Relaxed structures from a DFT study of interstitial Mg at the perfect screw dislocation in BN (F-43m)

They can include metastable forms and reference structures, such as a clean host or a free molecule. Learned potentials proposed many of the starting structures, and made any amorphous part.

The defect in the perfect supercell (B288MgN288, charge +2), relaxed in r2SCAN:
577
Lattice="13.2641 -12.5055 0 13.2641 12.5055 0 0 0 10.2107" pbc="T T T"
N 13.271 -10.936 0
B 14.746 -10.416 0.001
N 10.317 -8.852 0.001
N 14.74 -8.857 0
B 11.793 -8.33 0.001
B 16.21 -8.34 0.001
N 7.368 -6.771 0
N 11.79 -6.773 0
N 16.208 -6.775 0.001
B 13.262 -6.252 0
B 17.671 -6.26 0.005
B 8.843 -6.25 0
N 8.844 -4.69 0
N 13.262 -4.69 0
N 17.663 -4.69 0.008
B 5.901 -4.168 0
B 10.316 -4.17 0
B 14.729 -4.168 0.001
B 19.102 -4.164 0.031
N 5.899 -2.606 0
N 10.317 -2.608 0
N 14.733 -2.606 0
N 19.14 -2.601 0.007
B 2.962 -2.081 0
B 7.373 -2.087 0
B 11.789 -2.088 0
B 16.199 -2.081 0.002
B 20.591 -2.054 0.027
N 2.954 -0.52 0
N 7.372 -0.525 0
N 11.79 -0.526 0
N 16.207 -0.52 0
N 20.623 -0.503 0.007
N 25.064 -0.504 0.001
B 0.019 0.015 0.002
B 4.429 -0.002 0
B 8.845 -0.009 0
B 13.261 -0.006 0
B 17.674 0.007 0.002
B 22.084 0.053 0.031
N 4.424 1.561 0
N 8.844 1.557 0
N 13.263 1.559 0
N 17.681 1.566 0
N 22.099 1.586 0.008
B 5.896 2.075 0.001
B 10.317 2.069 0
B 14.736 2.081 0
B 19.151 2.094 0.002
B 23.583 2.103 0.005
N 5.893 3.64 0
N 10.317 3.638 0.001
N 14.737 3.646 0
N 19.156 3.652 0
B 7.363 4.146 0.002
B 11.795 4.145 0.003
B 16.212 4.169 0
B 20.629 4.177 0.001
N 7.358 5.718 0.001
N 11.795 5.718 0.006
N 16.212 5.733 0
B 8.831 6.202 0.014
B 13.279 6.243 0.003
B 17.69 6.255 0
N 13.28 7.817 0.006
N 17.69 7.817 0
B 14.762 8.34 0.003
N 14.747 9.903 0.001
B 11.835 10.451 0.014
N 23.612 -2.555 0.053
N 8.807 7.771 0.053
B 10.44 8.25 0.201
B 12.533 -10.413 1.278
N 12.528 -8.856 1.277
N 16.95 -8.859 1.277
B 9.578 -8.329 1.278
B 14.002 -8.335 1.277
N 9.579 -6.772 1.277
N 14 -6.774 1.277
N 18.418 -6.776 1.278
B 11.053 -6.251 1.277
B 15.468 -6.253 1.278
B 19.882 -6.263 1.283
B 6.633 -6.249 1.276
N 6.634 -4.689 1.276
N 11.053 -4.691 1.276
N 15.466 -4.69 1.279
N 19.879 -4.689 1.283
B 8.108 -4.169 1.276
B 12.524 -4.17 1.277
B 16.927 -4.167 1.284
B 21.338 -4.167 1.315
N 3.691 -2.604 1.277
N 8.108 -2.607 1.276
N 12.525 -2.608 1.276
N 16.938 -2.603 1.279
N 21.363 -2.6 1.278
B 5.167 -2.084 1.276
B 9.581 -2.089 1.276
B 13.995 -2.086 1.277
B 18.4 -2.075 1.286
B 22.832 -2.053 1.315
N 0.744 -0.517 1.277
N 5.163 -0.522 1.277
N 9.581 -0.526 1.276
N 13.998 -0.523 1.276
N 18.414 -0.515 1.279
N 22.837 -0.503 1.283
B 2.222 0.004 1.277
B 6.636 -0.005 1.277
B 11.053 -0.009 1.276
B 15.468 0 1.277
B 19.879 0.018 1.286
B 24.322 0.019 1.283
N 2.215 1.565 1.277
N 6.634 1.559 1.277
N 11.054 1.556 1.276
N 15.471 1.563 1.276
N 19.889 1.573 1.279
N 24.318 1.57 1.277
B 3.689 2.083 1.277
B 8.106 2.072 1.277
B 12.528 2.072 1.277
B 16.943 2.087 1.277
B 21.36 2.105 1.284
N 8.106 3.64 1.277
N 12.528 3.639 1.278
N 16.946 3.649 1.276
N 21.366 3.656 1.279
B 9.58 4.144 1.281
B 5.155 4.161 1.278
B 14.004 4.161 1.277
B 18.42 4.173 1.277
N 9.582 5.717 1.283
N 14.004 5.73 1.278
N 18.422 5.734 1.276
B 11.069 6.198 1.298
B 15.484 6.252 1.277
N 15.484 7.818 1.278
B 12.584 8.342 1.298
B 16.961 8.339 1.277
N 12.542 9.904 1.283
B 14.024 10.43 1.281
N 11.102 7.782 1.353
N 13.266 -10.94 2.553
B 14.743 -10.418 2.553
N 10.315 -8.855 2.553
N 14.739 -8.858 2.553
B 11.79 -8.333 2.553
B 16.211 -8.338 2.553
N 7.368 -6.77 2.553
N 11.79 -6.774 2.553
N 16.209 -6.774 2.553
B 13.261 -6.252 2.553
B 17.677 -6.254 2.555
B 8.842 -6.25 2.553
N 8.843 -4.69 2.553
N 13.26 -4.691 2.553
N 17.676 -4.688 2.555
B 5.902 -4.167 2.553
B 10.316 -4.17 2.553
B 14.728 -4.169 2.554
B 19.138 -4.165 2.561
N 5.9 -2.605 2.553
N 10.317 -2.608 2.553
N 14.732 -2.606 2.553
N 19.149 -2.6 2.555
N 23.579 -2.601 2.562
B 2.962 -2.08 2.554
B 7.373 -2.087 2.553
B 11.788 -2.089 2.553
B 16.199 -2.081 2.555
B 20.615 -2.071 2.561
N 2.954 -0.519 2.553
N 7.372 -0.524 2.553
N 11.79 -0.526 2.552
N 16.205 -0.519 2.553
N 20.625 -0.513 2.555
N 25.055 -0.517 2.553
B 0.009 0.008 2.554
B 4.429 0 2.553
B 8.845 -0.008 2.553
B 13.261 -0.006 2.553
B 17.673 0.007 2.555
B 22.096 0.02 2.561
N 4.425 1.563 2.553
N 8.844 1.557 2.553
N 13.263 1.558 2.552
N 17.679 1.567 2.553
N 22.101 1.573 2.555
B 5.898 2.079 2.553
B 10.317 2.07 2.554
B 14.736 2.08 2.553
B 19.15 2.094 2.555
B 23.579 2.095 2.555
N 5.896 3.646 2.553
N 10.318 3.637 2.554
N 14.737 3.646 2.552
N 19.155 3.653 2.553
B 11.796 4.146 2.557
B 7.366 4.159 2.554
B 16.212 4.169 2.553
B 20.629 4.178 2.554
N 7.367 5.73 2.553
N 11.797 5.714 2.561
N 16.214 5.733 2.552
B 8.837 6.241 2.559
B 13.278 6.243 2.556
B 17.69 6.255 2.553
N 8.839 7.817 2.562
N 13.284 7.816 2.561
N 17.691 7.818 2.552
B 10.312 8.341 2.593
B 14.762 8.34 2.557
N 14.748 9.903 2.554
B 11.8 10.432 2.56
B 12.53 -10.415 3.829
N 12.528 -8.857 3.829
N 16.95 -8.858 3.829
B 9.578 -8.33 3.829
B 14.002 -8.335 3.829
N 9.579 -6.773 3.829
N 14 -6.774 3.829
N 18.42 -6.774 3.829
B 11.052 -6.251 3.829
B 15.469 -6.253 3.829
B 19.887 -6.256 3.829
B 6.633 -6.248 3.829
N 6.634 -4.688 3.829
N 11.052 -4.691 3.829
N 15.469 -4.689 3.829
N 19.888 -4.687 3.829
B 8.108 -4.169 3.829
B 12.523 -4.17 3.829
B 16.934 -4.166 3.829
B 21.354 -4.164 3.829
N 3.693 -2.603 3.829
N 8.108 -2.607 3.829
N 12.525 -2.608 3.829
N 16.94 -2.602 3.829
N 21.362 -2.599 3.829
B 5.167 -2.084 3.829
B 9.581 -2.089 3.829
B 13.994 -2.086 3.829
B 18.406 -2.076 3.829
B 22.835 -2.07 3.829
N 0.741 -0.518 3.829
N 5.163 -0.521 3.829
N 9.581 -0.526 3.829
N 13.998 -0.523 3.829
N 18.414 -0.515 3.829
N 22.839 -0.513 3.829
B 2.22 0.004 3.829
B 6.637 -0.004 3.829
B 11.053 -0.009 3.829
B 15.467 0.001 3.829
B 19.882 0.012 3.829
B 24.318 0.011 3.829
N 2.214 1.564 3.829
N 6.635 1.561 3.829
N 11.054 1.555 3.829
N 15.471 1.563 3.829
N 19.889 1.57 3.829
N 24.317 1.567 3.829
B 3.689 2.084 3.829
B 8.107 2.075 3.829
B 12.528 2.071 3.829
B 16.942 2.088 3.829
B 21.362 2.098 3.829
N 8.106 3.644 3.829
N 12.53 3.635 3.829
N 16.946 3.65 3.829
N 21.366 3.654 3.829
B 5.157 4.165 3.829
B 9.579 4.153 3.829
B 14.005 4.16 3.829
B 18.42 4.174 3.829
N 9.579 5.727 3.829
N 14.006 5.728 3.829
N 18.422 5.735 3.829
B 11.055 6.236 3.829
B 15.485 6.252 3.829
N 11.057 7.814 3.829
N 15.488 7.817 3.829
B 12.544 8.342 3.829
B 16.963 8.339 3.829
N 12.532 9.903 3.829
B 14.016 10.428 3.829
N 13.266 -10.94 5.105
B 14.743 -10.418 5.105
N 10.315 -8.855 5.105
N 14.739 -8.858 5.105
B 11.79 -8.333 5.104
B 16.211 -8.338 5.104
N 7.368 -6.77 5.105
N 11.79 -6.774 5.105
N 16.209 -6.774 5.105
B 13.261 -6.252 5.105
B 17.677 -6.254 5.103
B 8.842 -6.25 5.105
N 8.843 -4.69 5.105
N 13.26 -4.691 5.105
N 17.676 -4.688 5.103
B 5.902 -4.167 5.105
B 10.316 -4.17 5.105
B 14.728 -4.169 5.104
B 19.138 -4.165 5.097
N 5.9 -2.605 5.105
N 10.317 -2.608 5.105
N 14.732 -2.606 5.104
N 19.149 -2.6 5.103
N 23.579 -2.601 5.096
B 2.962 -2.08 5.104
B 7.373 -2.087 5.105
B 11.788 -2.089 5.105
B 16.199 -2.081 5.103
B 20.615 -2.071 5.097
N 2.954 -0.519 5.105
N 7.372 -0.524 5.105
N 11.79 -0.526 5.105
N 16.205 -0.519 5.105
N 20.625 -0.513 5.103
N 25.055 -0.517 5.105
B 0.009 0.008 5.104
B 4.429 0 5.105
B 8.845 -0.008 5.105
B 13.261 -0.006 5.105
B 17.673 0.007 5.103
B 22.096 0.02 5.097
N 4.425 1.563 5.105
N 8.844 1.557 5.105
N 13.263 1.558 5.105
N 17.679 1.567 5.105
N 22.101 1.573 5.103
B 5.898 2.079 5.105
B 10.317 2.07 5.104
B 14.736 2.08 5.105
B 19.15 2.094 5.103
B 23.579 2.095 5.103
N 5.896 3.646 5.105
N 10.318 3.637 5.103
N 14.737 3.646 5.105
N 19.155 3.653 5.104
B 11.796 4.146 5.1
B 7.366 4.159 5.104
B 16.212 4.169 5.105
B 20.629 4.178 5.104
N 7.367 5.73 5.105
N 11.797 5.714 5.097
N 16.214 5.733 5.105
B 8.837 6.241 5.098
B 13.278 6.243 5.101
B 17.69 6.255 5.105
N 8.839 7.817 5.096
N 13.284 7.816 5.097
N 17.691 7.818 5.105
B 10.312 8.341 5.065
B 14.762 8.34 5.1
N 14.748 9.903 5.103
B 11.8 10.432 5.098
B 21.338 -4.167 6.343
B 22.832 -2.054 6.343
N 11.102 7.782 6.305
B 12.533 -10.413 6.38
N 12.528 -8.856 6.381
N 16.95 -8.859 6.381
B 9.578 -8.329 6.38
B 14.002 -8.335 6.381
N 9.579 -6.772 6.381
N 14 -6.774 6.381
N 18.418 -6.776 6.38
B 11.053 -6.251 6.381
B 15.468 -6.253 6.379
B 19.882 -6.263 6.375
B 6.633 -6.249 6.381
N 6.634 -4.689 6.382
N 11.053 -4.691 6.381
N 15.466 -4.69 6.379
N 19.878 -4.689 6.375
B 8.108 -4.169 6.382
B 12.524 -4.17 6.381
B 16.927 -4.167 6.374
N 3.691 -2.604 6.381
N 8.108 -2.607 6.382
N 12.525 -2.608 6.381
N 16.938 -2.603 6.378
N 21.363 -2.6 6.38
B 5.167 -2.084 6.381
B 9.581 -2.089 6.381
B 13.995 -2.086 6.381
B 18.4 -2.075 6.372
N 0.744 -0.517 6.38
N 5.163 -0.522 6.381
N 9.581 -0.526 6.381
N 13.998 -0.523 6.382
N 18.414 -0.515 6.379
N 22.837 -0.503 6.375
B 2.222 0.004 6.38
B 6.636 -0.005 6.381
B 11.053 -0.009 6.381
B 15.468 0 6.381
B 19.879 0.018 6.372
B 24.322 0.019 6.375
N 2.215 1.565 6.381
N 6.634 1.559 6.381
N 11.054 1.556 6.381
N 15.471 1.563 6.382
N 19.889 1.573 6.378
N 24.318 1.57 6.38
B 3.689 2.083 6.381
B 8.106 2.072 6.38
B 12.528 2.072 6.381
B 16.943 2.087 6.381
B 21.36 2.105 6.374
N 8.106 3.64 6.38
N 12.528 3.638 6.38
N 16.946 3.649 6.382
N 21.366 3.656 6.379
B 9.58 4.144 6.377
B 5.155 4.161 6.38
B 14.004 4.161 6.381
B 18.42 4.173 6.381
N 9.582 5.717 6.375
N 14.004 5.73 6.38
N 18.422 5.734 6.382
B 11.069 6.198 6.359
B 15.484 6.252 6.381
N 15.484 7.818 6.38
B 12.584 8.341 6.359
B 16.961 8.339 6.381
N 12.542 9.904 6.375
B 14.024 10.43 6.377
B 10.44 8.25 7.457
N 17.663 -4.69 7.65
B 19.102 -4.164 7.626
N 23.612 -2.555 7.605
B 20.591 -2.054 7.631
B 22.084 0.053 7.626
N 22.099 1.586 7.65
B 8.831 6.202 7.644
N 8.807 7.77 7.605
B 11.835 10.451 7.644
N 13.271 -10.936 7.657
B 14.746 -10.417 7.657
N 10.317 -8.852 7.657
N 14.74 -8.857 7.657
B 11.793 -8.33 7.657
B 16.21 -8.34 7.657
N 7.368 -6.771 7.658
N 11.79 -6.773 7.658
N 16.208 -6.775 7.657
B 13.262 -6.252 7.657
B 17.671 -6.26 7.653
B 8.843 -6.25 7.658
N 8.844 -4.69 7.658
N 13.262 -4.69 7.658
B 5.901 -4.168 7.658
B 10.316 -4.17 7.658
B 14.729 -4.168 7.657
N 5.899 -2.606 7.658
N 10.317 -2.608 7.658
N 14.733 -2.606 7.657
N 19.14 -2.601 7.651
B 2.962 -2.081 7.657
B 7.373 -2.087 7.658
B 11.789 -2.088 7.658
B 16.199 -2.081 7.656
N 2.954 -0.52 7.657
N 7.372 -0.525 7.658
N 11.79 -0.526 7.658
N 16.207 -0.52 7.658
N 20.623 -0.503 7.651
N 25.064 -0.504 7.657
B 0.019 0.015 7.656
B 4.429 -0.002 7.657
B 8.845 -0.009 7.658
B 13.261 -0.006 7.658
B 17.674 0.007 7.656
N 4.424 1.561 7.658
N 8.844 1.557 7.658
N 13.263 1.559 7.658
N 17.681 1.566 7.658
B 5.896 2.075 7.657
B 10.317 2.069 7.657
B 14.736 2.081 7.658
B 19.151 2.094 7.656
B 23.583 2.103 7.653
N 5.893 3.64 7.657
N 10.317 3.638 7.657
N 14.737 3.646 7.658
N 19.156 3.652 7.658
B 7.363 4.146 7.656
B 11.795 4.145 7.655
B 16.212 4.169 7.658
B 20.629 4.177 7.657
N 7.358 5.718 7.657
N 11.795 5.717 7.652
N 16.212 5.733 7.658
B 13.279 6.243 7.655
B 17.69 6.255 7.658
N 13.28 7.816 7.652
N 17.69 7.817 7.658
B 14.762 8.34 7.655
N 14.747 9.903 7.657
B 12.54 -10.403 8.934
N 12.531 -8.851 8.934
N 16.947 -8.863 8.934
B 9.579 -8.329 8.934
B 14.004 -8.332 8.934
N 9.579 -6.772 8.934
N 14.001 -6.773 8.934
N 18.407 -6.79 8.934
B 11.053 -6.251 8.934
B 15.469 -6.253 8.934
B 6.633 -6.249 8.934
N 6.634 -4.689 8.934
N 11.053 -4.691 8.934
N 15.468 -4.689 8.934
N 19.794 -4.723 8.934
B 21.122 -4.257 8.934
B 8.108 -4.169 8.934
B 12.524 -4.17 8.934
B 16.928 -4.166 8.934
N 3.691 -2.604 8.934
N 8.108 -2.608 8.934
N 12.526 -2.608 8.934
N 16.94 -2.603 8.934
N 21.299 -2.555 8.934
B 5.167 -2.085 8.934
B 9.581 -2.089 8.934
B 13.995 -2.086 8.934
B 18.4 -2.075 8.934
B 22.844 -1.819 8.934
N 0.745 -0.516 8.934
N 5.163 -0.522 8.934
N 9.581 -0.526 8.934
N 13.999 -0.523 8.934
N 18.416 -0.517 8.934
N 22.842 -0.412 8.934
B 2.223 0.004 8.934
B 6.636 -0.006 8.934
B 11.053 -0.009 8.934
B 15.468 0 8.934
B 19.88 0.019 8.934
B 24.356 0.053 8.934
N 2.215 1.564 8.934
N 6.634 1.558 8.934
N 11.054 1.556 8.934
N 15.472 1.563 8.934
N 19.89 1.571 8.934
N 24.327 1.585 8.934
B 3.688 2.08 8.934
B 8.106 2.07 8.934
B 12.528 2.073 8.934
B 16.943 2.087 8.934
B 21.36 2.104 8.934
N 8.105 3.638 8.934
N 12.528 3.64 8.934
N 16.946 3.649 8.934
N 21.367 3.655 8.934
B 9.579 4.143 8.934
B 5.149 4.151 8.934
B 14.004 4.161 8.934
B 18.42 4.173 8.934
N 9.578 5.724 8.934
N 14.002 5.731 8.934
N 18.422 5.734 8.934
B 6.597 6.2 8.934
B 11.07 6.201 8.934
B 15.483 6.252 8.934
N 11.115 7.773 8.934
N 15.482 7.818 8.934
B 12.582 8.339 8.934
B 16.96 8.339 8.934
Mg 9.571 8.866 8.934
N 12.534 9.905 8.934
B 14.024 10.431 8.934
